When an O atom (bonded to 3 In and 1 Zn; 2.62 Å from the defect) at interstitial H (charge -1; as H on metal; nearest metals Zn at 1.7 Å, In at 2.1 Å, Zn at 2.9 Å, Ga at 3.0 Å and In at 3.2 Å) in amorphous InGaZnO4 is calculated with r2SCAN (remark: not checked against measurements; a learned potential made the glass; usually not the lowest form at this charge; includes a lasting rearrangement of the glass; without the cell's charged background, about 0.2 eV higher per unit of positive charge; with the core hole its sign may differ), the initial-state chemical shift of the O 1s binding energy from its mean in the defect-free film is -0.42 eV and the O 1s binding energy shift in the initial-state approximation, relative to the same atom without the defect is -0.02 eV.